First-principles data

formula; space group; case; theory; remark; result; measured
InGaBi2; P4/nmm; (102) surface; r²SCAN+rVV10; -; surface energy 0.48 J m⁻²; -
Sr2ZnMoO6; P21/c; -; DFT-HSE06; -; calculated direct gap Eg^dir 3.85 eV; -
Ca3HoPd4; Im-3m; -; DFT-r2SCAN; -; cell volume per atom 21.1 Å^3/atom; -
N8Si5Sr2; Pmn21, #31; -; r²SCANh; -; calculated energy gap 4.45 eV; optical gap 4.4 eV (approximate, reflection spectrum)
AlRh5Zr2; Pbam, #55; -; DFT-r2SCAN; -; "shear modulus 96 GPa; elastic modulus 250 GPa"; -
PdZnZr; P63/mmc, #194; (11-24) face; DFT-r2SCAN; -; surface energy 1.63 J m⁻²; -
BaCu2O8V2; I-42d, #122; -; r²SCAN+U; -; bulk modulus K 66 GPa; -
Fe5Ge3Mn; P-31m, #162; -; DFT-r2SCAN; -; "shear modulus 30 GPa; elastic modulus 83 GPa"; -
Ni2P2Y; I4/mmm, #139; -; DFT-r2SCAN; -; formation energy from the elements -1.09 eV/atom; -
Li2MgF4; P4122; (110) surface; DFT-r2SCAN; -; surface energy 0.64 J m⁻²; -
O5Y2Zr; Pnma, #62; -; DFT-r2SCAN; -; bulk modulus K 159 GPa; -
AsBeZr2; P21/m, #11; (012) face; DFT-r2SCAN; -; work function Φ 3.86 eV; -
wurtzite-derived Zn2SbN3; Cmc21; -; DFT-r2SCAN; -; "crystal density 6.32 g/cc; E_compound − E_competing phases 64 meV atom⁻¹; atomization energy per atom 3.29 eV/atom"; -
aluminum fluoride; Cmcm, #63; -; DD-RSH-CAM; -; calculated energy gap 15.64 eV; AlF3 (R-3c): band gap 11.0 eV (approximate value)
Fe64MnSi63; Pm-3m, #221; -; DFT-r2SCAN; -; total magnetic moment per atom 0.03 μ_B/atom; -
BiCSc2; P63/mmc, #194; -; DFT-PBEsol; -; bulk modulus K 97 GPa; -
Cd3Sr2; Cmcm, #63; -; DFT-r2SCAN; -; calculated energy gap 0.00 eV; -
BaMn3O6; P21/c, #14; -; DFT-r2SCAN; -; bulk modulus K 96 GPa; -
Ba5O2Sb2; Ima2, #46; -; DFT-HSE06; -; calculated energy gap 1.63 eV; -
Cu2HgSiS4; Pmn21; -; a calculation of effective masses (r²SCAN on HSE06+D3's structure, without spin-orbit coupling); -; energy separation between the highest and second-highest valence bands at the VBM k-point 0.12 eV; -
CuSb2Y; P4/nmm, #129; (112) face; the study of adsorption in HSE06 (starting from r²SCAN's structures); -; HSE06-calculated hydrogen adsorption energy ΔE_H -0.13 eV; -
In3O6V; R-3, #148; (11-20) face; r²SCAN+U; with the H2O split; "Ead of H2O on a metal(loid) cation -1.27 eV; ΔΔE_ads(CO − H2O) at a metal/metalloid ion site 0.89 eV"; -
CCdHf2; P63/mmc, #194; -; DFT-r2SCAN; -; formation energy from the elements -0.63 eV/atom; -
S2Tb2Te; Immm, #71; -; r²SCAN+rVV10; -; cell volume per atom 30.1 Å^3/atom; -